DFT-PBEsol run on MgInSnSb [P4mm] finished: D(E) averaged from about 0.2 eV below to about 0.2 eV above EF = 0.397 states/eV per atom, average Fermi velocity = 9.369 10⁵ m/s
DFT-PBEsol run on CaMn2P2 [I4/mmm], +0.5% biaxial strain in the (001) plane finished: E_strained − E_unstrained = 0.638 meV atom⁻¹, half-trace of the in-plane stress tensor (compression negative) = 1.279 GPa